Experiment gives MgF2 (P42/mnm) a band gap of 12.0 eV. rutile magnesium fluoride (space group P4_2/mnm, #136) (Pnnm starting model) was studied in PBE0, where its calculated smallest direct gap equals 9.855 eV.

As measured, BiSCl (Pnma) has a band gap of 1.89 eV (SbSI type). demicheleite-(Cl) (bismuth sulfochloride) (space group Pnma, #62) was studied in HSE06@PBE, where its calculated smallest direct gap equals 2.506 eV.